Computed values

At the r2SCAN+rVV10 level, a lone W adatom on Cl/Si(111) with every first-layer Si atom bearing one Cl (remark: may depend on the cell and k-mesh) shows a dTS(ad–Si), shortest, lowest-barrier hop of 2.30 Å, an adatom height at the transition state of the easiest hop, relative to the clean surface's outermost atom of -1.12 Å and a magnitude of the Hirshfeld atomic spin population N↑ − N↓ of the adatom at the easiest hop's saddle point of 1.81 μB.